First-principles data

- o-HfO2 [Pca21], fluorine–yttrium defect pair (FO–YHf), charge -1, spin 1/2, on the O site with 3 Hf at a mean 2.10 Å, about C1 symmetry, nucleus: Hf with 6 O at 2.07 to 2.40 Å and 1 F at 2.16 Å, with the most spin: PBEsol on HSE06 geometries (remark: hardly checked against measurements for such a metal; this charge is never the stable one; the electron may be partly the host's own; the orbital term is left out, and may be large; the isotropic part lacks core polarization) isotropic hyperfine coupling constant of ¹⁷⁷Hf 9.97 MHz, ¹⁷⁷Hf dipolar HFC A_dip (A∥ = A_iso + 2A_dip) 7.14 MHz